When polar o-HfO$_{2}$ with 18.8% of the cations replaced by Yb and 4.69% of the O sites left vacant as compensation (stress-free, one quasi-random Hf26Yb6O61 cell, single domain, axis 1 the long one and 3 along the polarization as counted from fluorite) is calculated with r2SCAN+rVV10 (remark: not checked against measurements; the polar phase is strongly distorted; a more distorted form of the stress-free polar phase is lower), the e$_{33}$ is 0.37 C/m2, the e$_{31}$ is 1.25 C/m2, the e$_{32}$ is -0.04 C/m2, the e$_{15}$ is 0.46 C/m2 and the e$_{24}$ is 0.90 C/m2. We ran r2SCAN+rVV10 on w-GaN:In with In at 8.33% of cation sites ((0001) film at -2% biaxial strain, one quasi-random Ga44In4N48 cell, single domain) (remark: not checked against measurements) and found that its e$_{33}$ is 0.63 C/m2, its e$_{31}$ is -0.65 C/m2, its e$_{15}$ is -0.44 C/m2 and its effective piezoelectric stress coefficient e$_{31}$,f of a clamped film is -0.82 C/m2.